Simulation summary

r²SCAN+rVV10 gives the band of the Si-O stretch of OH bonded to Si (mixed with the motion of the slab's own bonds; the higher in wavenumber of 2 such; one mode per cell) at the reacting site before the step O-H* + Si2Cl6 → O-Si(SiCl3)Cl2* + HCl (SiCl3 = trichlorosilyl) on a-SiO2 (4.1 OH/nm²) (in-plane cell area of 1.5 nm²) (remark: one small patch, and a learned potential made the glass) a mean bond distance of the stretching bonds of 1.620 Å, an interatomic force constant along the bond axis, from the Cartesian Hessian of 28.6 eV/Å² and a portion of the band attributable to the stated motion of 66 %.

PBEsol predicts that the band of the symmetric Si-H stretch of SiH3 bonded to Ge (one mode per cell) at the reacting site after the step SiH3CH3(g) → SiH3* + CH3* (at neighbouring atoms of two dimers in one row (bare Ge and bare Ge)) on otherwise H-terminated Si(001)-2×1 (in-plane cell area of 2.4 nm²) (remark: the product may have lower forms) has a mean bond distance of the stretching bonds of 1.500 Å.

PBEsol predicts that the band of the N-H stretch of weakly hydrogen-bonded NH2 bonded to Si (one mode per cell) at the reacting site after the step N-HfCl3* + NH3 → N-HfCl2(NH2)* + HCl (earlier: HfCl4 binds at N-H and loses Cl as HCl) on β-Si3N4(0001) with 6.0 NH2/nm² and 6.0 NH/nm² (in-plane cell area of 1.5 nm²) (remark: the product may have lower forms) has a mean bond distance of the stretching bonds of 1.039 Å.

r²SCAN+rVV10 gives the band of the antisymmetric C-O stretch of O bonded to C and Hf (one mode per cell) at the reacting site after the step OH* + CF3COOH → O2CCF3* + H2O on hydroxylated monoclinic HfO2(-111), with 2.3 terminal OH and 2.3 bridging OH per nm² (1.3 nm² cell) (remark: the product may have lower forms) a mean bond distance of the stretching bonds of 1.248 Å and an interatomic force constant along the bond axis, from the Cartesian Hessian of 49.3 eV/Å².

r²SCAN+rVV10 gives the band of the Si-O stretch of O bonded to two Al and Si (mixed with the skeletal bend at Si bonded to two C, N and O; one mode per cell) at the reacting site after the step O-H* + SiMe2(NMe2)2 → O-SiMe2(NMe2)* + HNMe2 on hydroxylated α-Al2O3(0001) surface with 15.3 bridging OH groups per nm² (in-plane cell area of 1.4 nm²) (remark: the product may have lower forms) a mean bond distance of the stretching bonds of 1.643 Å, an interatomic force constant along the bond axis, from the Cartesian Hessian of 23.2 eV/Å² and a portion of the band attributable to the stated motion of 62 %.